Simulation summary

We ran GGA-PBEsol on TiW (P21/m) (+1% biaxial strain in the (001) plane) and found that its cell length a is 2.773 angstrom, its unit-cell edge length b is 4.507 angstrom, its c is 5.175 angstrom, its density is 12.12 g/cm^3, its average nearest-neighbor distance is 2.689 angstrom and its shortest W nearest-neighbour distance is 2.689 angstrom.